Formula & Symmetry & System & Theory & Remark & Paramagnet's lasting local moment along one axis by DMFT on the frontier bands [μB] \\
\hline
calcium chromium oxide Ca$_3$Cr$_2$O$_7$ & Cmc2$_1$, #36 & u: 3.2, j: 0.47, bands: r2scan, kelvin: 600 & r²SCAN+DMFT on the frontier bands at 600 K with U = 3.2 eV and J = 0.47 eV, paramagnetic & - & 2 \\
samarium niobium oxide Sm$_2$Nb$_2$O$_7$ & Fd$\bar{3}$m, #227 & bands: r2scan, kelvin: 600 & r²SCAN+DMFT on the frontier bands at 600 K, paramagnetic & 4f moments left out & 1 \\